Relaxed structures from a DFT study of interstitial Ag at the 90° Shockley partial in Ge (Fd-3m)

They can include metastable forms and reference structures, such as a clean host or a free molecule. Learned potentials proposed many of the starting structures, and made any amorphous part.

The defect in the dipole's cell (AgGe576, net moment 1 μB), relaxed in r2SCAN:
577
Lattice="19.6782 -19.7375 0.0104 21.9969 19.7375 -0.0297 0 0 16.0607" pbc="T T T"
Ge 20.516 -16.854 0.027
Ge 22.795 -16.016 0.021
Ge 15.74 -13.562 0.018
Ge 22.7 -13.558 0.014
Ge 18.058 -12.735 0.018
Ge 24.978 -12.692 0.009
Ge 11.005 -10.289 0.02
Ge 18.023 -10.268 0.012
Ge 24.949 -10.25 0.003
Ge 20.344 -9.449 0.009
Ge 20.373 -6.987 0.008
Ge 15.73 -6.158 0.003
Ge 22.697 -6.164 0.002
Ge 29.577 -6.191 0.012
Ge 8.612 -6.141 0.011
Ge 8.529 -3.666 0.001
Ge 15.831 -3.688 0.003
Ge 22.799 -3.702 0.002
Ge 29.612 -3.745 0.018
Ge 3.836 -2.878 0.027
Ge 18.203 -2.878 0.001
Ge 25.131 -2.878 -0.009
Ge 18.517 -0.425 0.008
Ge 20.849 0.419 -0.011
Ge 35.532 2.826 0.014
Ge 7.675 2.918 -0.002
Ge 21.148 2.872 0
Ge 14.358 3.021 0.016
Ge 30.617 3.587 0.033
Ge 23.496 3.702 -0.002
Ge 37.835 3.71 0.005
Ge 16.66 3.767 0.001
Ge 30.65 6.091 0.01
Ge 16.721 6.203 0.003
Ge 23.609 6.163 -0.003
Ge 32.996 6.946 -0.005
Ge 19.026 7.01 -0.004
Ge 25.951 6.973 -0.002
Ge 25.983 9.443 -0.003
Ge 19.047 9.458 -0.001
Ge 14.459 10.258 0.018
Ge 21.354 10.277 -0.005
Ge 28.315 10.261 0.008
Ge 14.433 12.69 0.049
Ge 21.321 12.731 -0.003
Ge 28.29 12.739 -0.003
Ge 16.722 13.509 -0.017
Ge 23.624 13.562 -0.008
Ge 23.531 16.022 -0.006
Ge 18.899 16.833 -0.012
Ge 31.924 -2.983 0.137
Ge 3.52 -0.414 0.101
Ge 1.165 0.42 0.058
Ge 7.953 0.45 0.076
Ge 13.923 0.644 0.274
Ge 32.49 -0.643 0.672
Ge 11.605 0.651 1.306
Ge 34.794 -0.63 1.73
Ge 11.044 3.003 1.842
Ge 12.197 -6.08 1.945
Ge 12.233 -3.575 1.876
Ge 28.797 -0.45 1.949
Ge 24.329 0.406 1.936
Ge 8.719 7.068 1.938
Ge 17.052 -16.854 2.032
Ge 19.346 -16.013 2.032
Ge 19.238 -13.556 2.023
Ge 26.128 -13.526 2.001
Ge 14.506 -12.794 2.023
Ge 21.54 -12.731 2.018
Ge 14.502 -10.297 2.013
Ge 21.504 -10.274 2.013
Ge 28.378 -10.248 1.981
Ge 16.84 -9.463 2.022
Ge 30.691 -9.494 1.998
Ge 9.837 -9.431 2.028
Ge 23.807 -9.439 2.012
Ge 30.683 -7.076 2.003
Ge 16.873 -6.983 2.023
Ge 23.832 -6.988 2.009
Ge 9.843 -6.922 2.015
Ge 19.218 -6.17 2.017
Ge 26.142 -6.17 1.999
Ge 5.037 -3.689 2.039
Ge 19.322 -3.703 2.02
Ge 26.233 -3.716 2
Ge 35.222 -3.019 2.008
Ge 21.67 -2.875 2.006
Ge 28.545 -2.913 2.033
Ge 7.358 -2.824 2.047
Ge 14.677 -2.815 1.988
Ge 21.958 -0.42 1.989
Ge 17.488 0.426 2.037
Ge 39.379 0.42 2.003
Ge 4.271 2.886 2.022
Ge 17.716 2.883 2.014
Ge 24.654 2.859 1.992
Ge 34.172 3.533 2.005
Ge 27.048 3.646 1.987
Ge 20.037 3.708 2.009
Ge 6.515 3.769 1.984
Ge 13.273 3.9 1.997
Ge 27.127 6.128 1.995
Ge 34.16 6.056 1.994
Ge 20.144 6.166 2.005
Ge 13.3 6.304 2.009
Ge 29.489 6.924 2.033
Ge 15.61 7.037 2.011
Ge 22.466 6.993 2.004
Ge 29.507 9.429 2.013
Ge 15.612 9.464 2.02
Ge 22.5 9.454 2.006
Ge 17.904 10.283 2.007
Ge 24.821 10.279 2.003
Ge 17.866 12.726 2.007
Ge 24.797 12.746 2.003
Ge 20.154 13.555 2.002
Ge 27.117 13.58 2.005
Ge 20.055 16.006 1.996
Ge 22.334 16.847 1.997
Ge 22.028 19.31 2.012
Ge 32.971 -6.281 2.094
Ge 32.956 -3.859 2.147
Ge 15.175 -0.384 2.084
Ge 4.687 0.437 2.103
Ge 31.708 2.763 2.103
Ge 7.096 -0.353 2.205
Ge 31.092 0.354 2.388
Ge 11.742 -0.355 3.61
Ge 35.767 0.355 3.832
Ge 11.131 -2.763 3.912
Ge 38.181 -0.437 3.948
Ge 27.66 0.377 3.933
Ge 9.891 3.855 3.864
Ge 9.875 6.278 3.921
Ge 20.516 -16.852 4.039
Ge 22.794 -16.01 4.037
Ge 15.729 -13.583 4.026
Ge 22.692 -13.56 4.026
Ge 18.049 -12.75 4.027
Ge 24.979 -12.729 4.018
Ge 11.006 -10.3 4.028
Ge 18.021 -10.283 4.023
Ge 24.939 -10.286 4.015
Ge 20.343 -9.461 4.02
Ge 27.231 -9.467 3.996
Ge 13.335 -9.428 4.011
Ge 20.374 -6.999 4.018
Ge 27.231 -7.041 4.005
Ge 13.35 -6.923 3.987
Ge 29.541 -6.31 4.006
Ge 22.693 -6.168 4.014
Ge 8.683 -6.052 4.032
Ge 15.712 -6.13 4.028
Ge 29.566 -3.905 4.016
Ge 36.331 -3.769 4.046
Ge 22.795 -3.711 4.009
Ge 15.786 -3.648 4.035
Ge 8.672 -3.532 4.026
Ge 3.801 -2.887 4.035
Ge 18.179 -2.863 4.028
Ge 25.116 -2.886 4.001
Ge 3.48 -0.422 4.045
Ge 25.344 -0.429 3.979
Ge 1.15 0.423 4.024
Ge 20.863 0.417 4.03
Ge 28.16 2.81 4.031
Ge 35.489 2.826 3.984
Ge 14.294 2.91 3.981
Ge 21.161 2.872 4.012
Ge 7.627 3.016 4.018
Ge 16.606 3.714 4.017
Ge 23.51 3.698 3.999
Ge 37.812 3.685 3.997
Ge 16.698 6.168 4.018
Ge 23.621 6.164 4.004
Ge 32.998 6.928 4.011
Ge 19.008 6.987 4.012
Ge 25.965 6.98 3.999
Ge 12.162 7.072 4.013
Ge 19.035 9.439 4.012
Ge 12.154 9.49 4.018
Ge 26.002 9.46 4.003
Ge 14.467 10.244 4.036
Ge 21.34 10.271 4.012
Ge 28.34 10.297 4.011
Ge 21.305 12.729 4.011
Ge 28.339 12.793 4.006
Ge 16.718 13.526 4.024
Ge 23.608 13.554 4.008
Ge 23.504 16.011 4.005
Ge 18.901 16.847 4.003
Ge 18.493 -0.409 4.084
Ge 14.035 0.448 4.064
Ge 30.603 3.579 4.134
Ge 30.644 6.084 4.074
Ge 14.449 12.664 4.068
Ge 31.795 -3.008 4.164
Ge 8.062 0.629 4.305
Ge 31.228 -0.655 4.68
Ge 10.367 0.643 5.348
Ge 28.915 -0.655 5.739
Ge 10.926 2.985 5.873
Ge 17.017 -16.865 6.043
Ge 19.321 -16.03 6.043
Ge 19.224 -13.569 6.039
Ge 26.124 -13.512 6.04
Ge 14.554 -12.741 6.033
Ge 21.528 -12.744 6.035
Ge 14.527 -10.262 6.017
Ge 21.49 -10.287 6.031
Ge 28.384 -10.261 5.998
Ge 23.794 -9.461 6.022
Ge 30.684 -9.464 6.033
Ge 9.836 -9.438 6.036
Ge 16.86 -9.447 6.028
Ge 16.889 -6.977 6.023
Ge 23.811 -7.013 6.022
Ge 30.676 -7.045 6.038
Ge 9.843 -6.934 6.034
Ge 19.23 -6.168 6.024
Ge 26.116 -6.209 6.013
Ge 12.192 -6.089 6.011
Ge 26.171 -3.773 6.012
Ge 5.019 -3.71 6.03
Ge 19.337 -3.706 6.022
Ge 12.221 -3.586 5.986
Ge 28.472 -3.032 5.994
Ge 21.683 -2.876 6.018
Ge 35.162 -2.916 6.029
Ge 7.32 -2.822 6.021
Ge 21.973 -0.423 6.028
Ge 34.888 -0.447 5.952
Ge 24.303 0.422 6.003
Ge 39.341 0.407 5.966
Ge 4.274 2.899 6.032
Ge 17.704 2.875 6.027
Ge 24.629 2.874 6.017
Ge 13.235 3.746 5.999
Ge 20.035 3.699 6.017
Ge 27.002 3.684 6.014
Ge 34.314 3.671 6.026
Ge 6.523 3.792 6.045
Ge 34.23 6.146 6.015
Ge 13.269 6.191 6.005
Ge 20.142 6.161 6.018
Ge 27.109 6.155 6.018
Ge 8.733 7.045 5.956
Ge 15.575 6.993 6.027
Ge 22.468 6.982 6.013
Ge 29.462 6.968 6.045
Ge 15.594 9.432 6.042
Ge 22.5 9.443 6.013
Ge 29.497 9.455 6.027
Ge 17.894 10.254 6.021
Ge 24.822 10.265 6.013
Ge 17.865 12.698 6.02
Ge 24.792 12.732 6.01
Ge 20.147 13.557 6.017
Ge 27.109 13.561 6.012
Ge 20.055 16.016 6.016
Ge 22.338 16.852 6.014
Ge 22.035 19.319 5.995
Ge 32.976 -6.272 6.078
Ge 32.947 -3.852 6.124
Ge 14.632 -2.813 6.068
Ge 6.811 -0.383 6.13
Ge 4.51 0.432 6.072
Ge 17.317 0.431 6.095
Ge 31.99 2.801 6.113
Ge 14.892 -0.345 6.204
Ge 32.597 0.387 6.381
Ge 10.232 -0.388 7.624
Ge 27.916 0.34 7.825
Ge 10.852 -2.801 7.918
Ge 25.496 -0.435 7.947
Ge 36.014 0.392 7.94
Ge 9.891 3.843 7.913
Ge 22.788 -16.019 8.048
Ge 15.738 -13.563 8.049
Ge 22.695 -13.562 8.042
Ge 18.056 -12.736 8.048
Ge 24.973 -12.698 8.038
Ge 11.006 -10.288 8.045
Ge 18.021 -10.269 8.042
Ge 24.943 -10.257 8.033
Ge 13.346 -9.452 8.027
Ge 20.343 -9.451 8.039
Ge 27.243 -9.443 8.006
Ge 13.377 -6.964 8.002
Ge 20.371 -6.988 8.038
Ge 27.257 -7.007 8.021
Ge 15.732 -6.157 8.033
Ge 22.695 -6.166 8.032
Ge 29.562 -6.213 8.041
Ge 8.613 -6.142 8.041
Ge 29.583 -3.776 8.04
Ge 36.31 -3.778 8.02
Ge 8.53 -3.666 8.03
Ge 15.832 -3.688 8.033
Ge 22.796 -3.704 8.031
Ge 18.204 -2.878 8.031
Ge 25.126 -2.882 8.018
Ge 18.518 -0.425 8.038
Ge 38.323 -0.436 8.012
Ge 20.851 0.418 8.017
Ge 28.199 2.808 7.979
Ge 35.525 2.83 8.036
Ge 7.675 2.918 8.027
Ge 21.15 2.871 8.029
Ge 14.358 3.022 8.047
Ge 30.611 3.596 8.031
Ge 23.497 3.701 8.027
Ge 37.831 3.708 8.037
Ge 16.66 3.767 8.033
Ge 30.649 6.099 8.034
Ge 16.721 6.203 8.035
Ge 23.609 6.163 8.027
Ge 9.866 6.264 7.965
Ge 32.998 6.947 8.016
Ge 12.165 7.039 8.008
Ge 19.026 7.009 8.027
Ge 25.951 6.974 8.028
Ge 25.983 9.444 8.027
Ge 12.159 9.459 8.014
Ge 19.047 9.457 8.029
Ge 14.458 10.257 8.049
Ge 21.353 10.277 8.02
Ge 28.316 10.261 8.039
Ge 21.32 12.732 8.017
Ge 28.291 12.739 8.027
Ge 16.714 13.52 8.019
Ge 23.622 13.563 8.019
Ge 23.529 16.023 8.018
Ge 18.889 16.834 8.023
Ge 20.508 -16.857 8.051
Ge 3.834 -2.877 8.053
Ge 3.507 -0.413 8.115
Ge 1.144 0.415 8.065
Ge 7.954 0.45 8.104
Ge 14.43 12.69 8.081
Ge 31.885 -3.013 8.153
Ge 13.924 0.644 8.306
Ge 32.42 -0.671 8.622
Ge 11.606 0.651 9.338
Ge 34.735 -0.602 9.761
Ge 12.234 -3.576 9.907
Ge 11.044 3.003 9.873
Ge 26.126 -13.528 10.03
Ge 21.538 -12.735 10.048
Ge 14.506 -10.29 10.044
Ge 21.5 -10.278 10.043
Ge 28.376 -10.25 10.011
Ge 30.69 -9.495 10.03
Ge 23.802 -9.446 10.043
Ge 30.68 -7.077 10.036
Ge 23.823 -6.997 10.04
Ge 9.844 -6.924 10.044
Ge 19.22 -6.168 10.048
Ge 26.131 -6.185 10.03
Ge 12.198 -6.081 9.975
Ge 26.211 -3.736 10.03
Ge 35.199 -2.992 10.047
Ge 21.673 -2.875 10.037
Ge 14.677 -2.815 10.018
Ge 28.698 -0.496 9.973
Ge 21.96 -0.42 10.018
Ge 24.332 0.406 9.964
Ge 39.397 0.415 10.023
Ge 4.267 2.886 10.049
Ge 17.718 2.882 10.044
Ge 24.654 2.858 10.021
Ge 27.049 3.645 10.014
Ge 34.177 3.554 10.031
Ge 20.039 3.707 10.039
Ge 6.512 3.768 10.013
Ge 13.273 3.9 10.028
Ge 27.128 6.127 10.023
Ge 34.166 6.08 10.021
Ge 20.145 6.164 10.035
Ge 13.3 6.305 10.04
Ge 15.609 7.038 10.042
Ge 22.466 6.994 10.033
Ge 8.717 7.067 9.968
Ge 29.508 9.427 10.043
Ge 22.5 9.456 10.033
Ge 17.904 10.283 10.036
Ge 24.822 10.28 10.032
Ge 17.866 12.727 10.034
Ge 24.797 12.746 10.031
Ge 20.159 13.544 10.025
Ge 27.117 13.581 10.034
Ge 20.065 15.99 10.015
Ge 22.339 16.844 10.023
Ge 22.038 19.308 10.032
Ge 17.051 -16.86 10.064
Ge 19.343 -16.017 10.061
Ge 19.236 -13.56 10.053
Ge 14.514 -12.785 10.055
Ge 16.844 -9.458 10.052
Ge 9.838 -9.434 10.057
Ge 16.876 -6.98 10.053
Ge 32.967 -6.278 10.124
Ge 5.036 -3.688 10.067
Ge 19.325 -3.701 10.05
Ge 28.522 -2.953 10.062
Ge 7.357 -2.825 10.076
Ge 15.176 -0.384 10.115
Ge 4.676 0.435 10.124
Ge 17.489 0.425 10.067
Ge 31.676 2.778 10.125
Ge 29.491 6.921 10.063
Ge 15.612 9.465 10.052
Ge 32.941 -3.854 10.17
Ge 7.089 -0.354 10.23
Ge 30.985 0.34 10.326
Ag 33.312 0.901 11.529
Ge 11.742 -0.355 11.64
Ge 11.131 -2.764 11.941
Ge 35.938 0.358 11.875
Ge 9.889 3.856 11.894
Ge 24.98 -12.729 12.048
Ge 24.938 -10.286 12.046
Ge 27.231 -9.468 12.027
Ge 13.335 -9.426 12.042
Ge 20.374 -6.998 12.05
Ge 27.23 -7.042 12.037
Ge 13.351 -6.922 12.018
Ge 29.54 -6.31 12.04
Ge 22.693 -6.169 12.046
Ge 22.794 -3.712 12.042
Ge 25.115 -2.89 12.036
Ge 38.328 -0.48 12.019
Ge 25.331 -0.432 12.015
Ge 27.642 0.381 11.977
Ge 35.492 2.838 12.035
Ge 14.294 2.91 12.011
Ge 21.162 2.872 12.042
Ge 7.624 3.017 12.047
Ge 16.606 3.714 12.047
Ge 23.512 3.698 12.03
Ge 37.827 3.693 12.034
Ge 16.699 6.167 12.048
Ge 23.621 6.165 12.034
Ge 9.875 6.279 11.952
Ge 33.001 6.93 12.045
Ge 19.008 6.986 12.041
Ge 25.966 6.979 12.029
Ge 12.162 7.075 12.044
Ge 19.037 9.438 12.039
Ge 12.155 9.493 12.049
Ge 26.002 9.459 12.033
Ge 21.341 10.269 12.041
Ge 28.341 10.295 12.042
Ge 21.309 12.725 12.039
Ge 28.338 12.792 12.036
Ge 16.723 13.536 12.048
Ge 23.611 13.552 12.037
Ge 23.507 16.01 12.034
Ge 18.942 16.811 12.035
Ge 20.518 -16.853 12.068
Ge 22.795 -16.011 12.067
Ge 15.735 -13.576 12.059
Ge 22.693 -13.56 12.057
Ge 18.055 -12.747 12.059
Ge 11.005 -10.298 12.06
Ge 18.024 -10.281 12.055
Ge 20.344 -9.46 12.052
Ge 8.682 -6.054 12.063
Ge 15.713 -6.129 12.058
Ge 29.563 -3.906 12.055
Ge 36.346 -3.754 12.066
Ge 15.787 -3.647 12.065
Ge 8.671 -3.532 12.056
Ge 3.803 -2.887 12.065
Ge 18.181 -2.863 12.059
Ge 3.484 -0.423 12.073
Ge 18.496 -0.409 12.115
Ge 1.157 0.422 12.051
Ge 14.035 0.447 12.094
Ge 20.867 0.417 12.061
Ge 28.154 2.811 12.063
Ge 30.646 6.082 12.106
Ge 14.468 10.252 12.067
Ge 14.452 12.675 12.098
Ge 31.793 -3.009 12.194
Ge 30.597 3.574 12.181
Ge 8.054 0.629 12.334
Ge 31.215 -0.659 12.714
Ge 10.363 0.642 13.375
Ge 28.898 -0.64 13.788
Ge 10.924 2.984 13.902
Ge 14.528 -10.258 14.048
Ge 28.386 -10.258 14.03
Ge 26.119 -6.207 14.045
Ge 12.191 -6.089 14.042
Ge 26.176 -3.771 14.048
Ge 12.22 -3.586 14.017
Ge 28.479 -3.022 14.034
Ge 34.949 -0.442 13.977
Ge 24.305 0.422 14.044
Ge 39.421 0.418 14.022
Ge 13.233 3.745 14.028
Ge 20.035 3.699 14.047
Ge 27 3.685 14.049
Ge 13.268 6.19 14.035
Ge 20.142 6.161 14.048
Ge 27.109 6.155 14.048
Ge 8.734 7.048 13.987
Ge 22.468 6.983 14.044
Ge 22.5 9.445 14.046
Ge 17.896 10.252 14.047
Ge 24.822 10.265 14.044
Ge 17.87 12.695 14.043
Ge 24.791 12.732 14.042
Ge 27.109 13.561 14.043
Ge 22.35 16.849 14.047
Ge 22.087 19.32 14.046
Ge 17.034 -16.862 14.078
Ge 19.334 -16.026 14.078
Ge 19.231 -13.567 14.071
Ge 26.125 -13.51 14.071
Ge 14.557 -12.736 14.065
Ge 21.534 -12.741 14.067
Ge 21.493 -10.285 14.063
Ge 23.796 -9.459 14.053
Ge 30.686 -9.459 14.065
Ge 9.836 -9.44 14.069
Ge 16.861 -9.445 14.059
Ge 16.89 -6.976 14.054
Ge 23.814 -7.011 14.054
Ge 30.682 -7.038 14.071
Ge 9.843 -6.935 14.066
Ge 32.981 -6.259 14.11
Ge 19.231 -6.167 14.055
Ge 5.019 -3.71 14.062
Ge 19.337 -3.706 14.054
Ge 21.683 -2.875 14.051
Ge 35.183 -2.915 14.054
Ge 7.319 -2.822 14.053
Ge 14.632 -2.813 14.099
Ge 21.974 -0.422 14.063
Ge 4.506 0.431 14.107
Ge 17.318 0.431 14.125
Ge 4.274 2.899 14.064
Ge 17.704 2.875 14.057
Ge 24.628 2.874 14.05
Ge 34.322 3.687 14.072
Ge 6.523 3.793 14.076
Ge 34.231 6.158 14.054
Ge 15.575 6.993 14.056
Ge 29.464 6.963 14.079
Ge 15.595 9.433 14.071
Ge 29.497 9.452 14.059
Ge 20.156 13.543 14.052
Ge 20.073 15.995 14.056
Ge 32.96 -3.835 14.155
Ge 6.808 -0.383 14.162
Ge 14.892 -0.345 14.234
Ge 31.999 2.801 14.164
Ge 32.632 0.379 14.431
Ge 10.231 -0.388 15.653
Ge 10.852 -2.801 15.948
Ge 27.924 0.348 15.882
Ge 9.891 3.843 15.943
Ge 27.251 -9.433 16.037
Ge 13.376 -6.964 16.033
Ge 36.326 -3.795 16.041
Ge 25.504 -0.432 15.987
Ge 38.358 -0.435 16.032
Ge 36.053 0.388 15.974
Ge 28.203 2.814 16.015
Ge 9.867 6.264 15.996
Ge 12.165 7.038 16.037
Ge 12.16 9.459 16.044
Ge 13.344 -9.452 16.058
Ge 27.269 -6.993 16.052
